Computed values

The Mg_Al–Zr_Al center in alpha-Al2O3 (No. 167) (charge +1, spin 1/2, about C1 symmetry, nucleus: O with 3 Al at 1.84 to 2.02 Å and 1 Mg at 2.37 Å, with the most spin) was studied in HSE, where its local p-channel spin population (PAW-sphere projection) equals 0.508 electrons.